Simulation summary

[r2SCAN] BiIrTe (P213): ΔEf = -0.29 eV per atom
[r2SCAN] AgGaO2 (I-42d): ε∞ = 4.95, ε_ionic = 6.93, index of refraction = 2.22, linear birefringence = 0.041, reflectance R (hν < Eg) = 0.144, high-frequency polarizability α∞ = 7.34 Å³ per formula unit
[r²SCAN+rVV10 and r²SCAN] HfGeS3 (Pnma): ⟨ħω_LO⟩ = 31 meV
[r²SCAN+U and HSE06] Y3FeO6 (Cmc2_1) (remark: signs depend on the cell's orientation): piezoelectric tensor component e15 = 0.24 C m⁻², piezoelectric tensor component e24 = 0.19 C m⁻², piezoelectric tensor component e31 = -0.04 C m⁻², piezoelectric tensor component e32 = -0.15 C m⁻², piezoelectric tensor component e33 = 0.23 C m⁻²
[r²SCAN+SOC] PbPo (Fm-3m), holes (remark: The undoped crystal's own electrons and holes change the coefficient by 10 μV/K or more up to 10¹⁹ per cm³ at 300 K, up to 10²⁰ at 600 K and up to 10²⁰ at 900 K, and the second set's often at heavier doping and lower temperature too. Those values hang on the overlap, and on giving electrons and holes the same relaxation time. r2SCAN can close a real gap. HSE06 gives these bands no gap): peak thermoelectric power factor per relaxation time at 300 K = 51 ×10¹⁰ W/(m K² s), peak thermoelectric power factor per relaxation time at 600 K = 120 ×10¹⁰ W/(m K² s), peak thermoelectric power factor per relaxation time at 900 K = 160 ×10¹⁰ W/(m K² s)
[r2SCAN] GaIrS (Pmn2_1) (remark: signs depend on the cell's orientation): nonlinear optical coefficient d33 = -310 pm/V, nonlinear optical coefficient d32 = 50.8 pm/V, nonlinear optical coefficient d31 = -48.6 pm/V
[r2SCAN] antifluorite magnesium germanide: strongest infrared line wavenumber = 220 cm-1, IR intensity of the most intense mode = 1222 km/mol, combined IR intensity of all vibrational modes = 1222 km/mol, highest polar longitudinal optical phonon frequency = 270 cm-1
[r²SCAN+rVV10] AsSBr (P2_1/c), at 300 K: ω at 50% κph accumulation (100 nm grains) = 37 cm-1, ω at 90% κph accumulation (100 nm grains) = 137 cm-1